DFT results

Compound; Symmetry; System; Functional; Remark; Initial-state Zr 3d binding-energy shift from the perfect crystal (one atom 3.4 Å from the defect's centre) [eV]
ordered Hf0.5Zr0.5O2; Pc; Sr-Ti pair (Sr_Hf–Ti_Hf), polar orthorhombic phase, alternating Hf/Zr (001) layers, charge state -2; r2SCAN; such values missed their lab check, which had only other elements; -0.63